First-principles data

compound  space group  method  remark  ΔE_H* − ΔE_O* (RPBE) [eV]
MgPd<sub>4</sub>  P2<sub>1</sub>3, No. 198  RPBE  −1.17 eV on another face  -1.42